[PBEsol] FeTl2Se2 in Ibam, orthorhombic (remark: not the ground state; doubtful: it relaxed to a cell whose proportions differ from the given one's by over 8%): heat of formation = -0.2 eV atom⁻¹
[PBEsol] PdGe in F-43m, cubic: heat of formation = 0.0 eV atom⁻¹
[r²SCAN] Cu3Ag4Co in P3m1, trigonal: cell volume per atom = 15 A^3/atom
[MS2] Ga2RhV5 in P-4m2, tetragonal: electronic DOS in a window of about ±0.2 eV centered on the Fermi energy = 0.573 states/eV per atom
[HSE06] VTaGe in Imma, orthorhombic, ε_[100] = -0.8%, uniaxial: calculated E_gap = 0.0 eV
[PBEsol] MnNbAs in P-62m, hexagonal (remark: not the ground state; doubtful: the cell's symmetry or starting geometry may have kept it from a lower structure): bulk modulus = 210 GPa
[r²SCAN] Pt3RuZr2Si4 in P-4m2, tetragonal, at a pressure of 15 GPa: cell volume per atom = 15 A^3/atom
[r²SCAN] TaAg2LiSe4 in I-4, tetragonal (remark: doubtful): electron effective mass m* = 0.80 mₑ